Computed values

Compound  Case  Functional  Remark  Result
2×2 Si(111) (adatoms plus rest atoms), clean  etch step PF3(g) → F (on 1 Si) + PF2 (on 1 Si), with the surface's Si-Si and Si-Si parted, and Si-Si formed (PF3 breaking its P-F bond), cell area 1.54 nm²  transition-state theory on r2SCAN+rVV10  not checked against measurements; a lower path may exist  base-10 logarithm of the forward rate per unoccupied site in s⁻¹, from the gas at 1 Torr, 25 °C -9.1; base-10 logarithm of the forward rate per unoccupied site in s⁻¹, from the gas at 1 Torr, 250 °C -4.5; base-10 logarithm of the forward rate per unoccupied site in s⁻¹, from the gas at 1 Torr, 600 °C -1.8; lg(k/s⁻¹) at 25 °C, reactant already adsorbed -3.7; lg(k/s⁻¹) at 250 °C, reactant already adsorbed 3.0; lg(k/s⁻¹) at 600 °C, reactant already adsorbed 6.6
hydroxylated (101) surface of α-cristobalite SiO$_{2}$, 4.9 OH nm⁻², all single silanols  reaction O-H* + SbI3 → O-SbI2* + HI (first ligand exchange), surface supercell of 1.63 nm²  transition-state theory on ωB97M-V//r2SCAN+rVV10  r2SCAN+rVV10 missed its lab check on barriers; a higher saddle may lie on the way; the products lie above the transition state  log10 of the rate in s⁻¹ per unoccupied site for gas-phase reactant at 1 Torr crossing the barrier at 100 °C -3.9; log10 of the rate in s⁻¹ per unoccupied site for gas-phase reactant at 1 Torr crossing the barrier at 200 °C -3.3; log10 of the rate in s⁻¹ per unoccupied site for gas-phase reactant at 1 Torr crossing the barrier at 300 °C -2.8; log10 of the rate in s⁻¹ per unoccupied site for gas-phase reactant at 1 Torr crossing the barrier at 400 °C -2.5; common logarithm of the rate constant in s⁻¹ for the adsorbed reactant to cross the barrier at 100 °C -1.3; common logarithm of the rate constant in s⁻¹ for the adsorbed reactant to cross the barrier at 200 °C 1.5
Ge(100)-(2×1) surface with one OH and one H per dimer (all OH on the same side of the dimer row)  etch step (*Ge)2(*GeH)Ge(OH) + HF(g) → (*Ge)2GeF(OH) + *GeH2 (HF breaking the Ge-Ge dimer bond), Ge site (starting bonds O 1.80, Ge 2.44, Ge 2.45, Ge 2.51 Å) whose 2.51 Å bond is broken, cell area 1.28 nm²  transition-state theory on HSE06-D3(BJ)//r2SCAN+rVV10  r2SCAN+rVV10 missed its lab check on barriers  log10 of the forward rate per vacant site (s⁻¹) from the gas at a reactant partial pressure of 1 Torr and 250 °C -7.0; log10 of the forward rate per vacant site (s⁻¹) from the gas at a reactant partial pressure of 1 Torr and 600 °C -2.8; log10 of the rate constant in s⁻¹ for passage from the adsorbed state through the TS at 25 °C -16.3; log10 of the rate constant in s⁻¹ for passage from the adsorbed state through the TS at 250 °C -3.5; log10 of the rate constant in s⁻¹ for passage from the adsorbed state through the TS at 600 °C 3.4